Simulation summary

monoclinic ZrO2 (P21/c), Cl on O's site next to Y on Zr's site, charge +1, spin 1/2, on the O site with 3 Zr at a mean 2.09 Å, about C1 symmetry, nucleus: Zr with 6 O at 2.02 to 2.30 Å and 1 Cl at 2.47 Å, 2.3 Å from the atom with the most spin / DD-PBE0 on HSE06 geometries (remark: this charge is never the stable one; the isotropic part lacks core polarization) / ⁹¹Zr anisotropic hyperfine coupling constant b (A∥ = a + 2b): -0.39 MHz